Computed values

formula; case; functional; remark; Franck–Condon shift dFC in charge state -2, from the geometry of charge state -1 [eV]; Huang–Rhys factor S for relaxation in charge state -2 from the geometry of charge state -1
monoclinic hafnium oxide; H interstitial next to the F interstitial (H_i–F_i), total magnetic moment 1 μB for q = -1 and 0 μB for q = -2, metastable configuration at q = -2; DFT (r2SCAN); "one charge is never the lowest (negative U); the pair isn't bound at some charges; one charge would lose its carrier to a band; from an extrapolated curve; such values missed their lab check"; 0.35; 6.8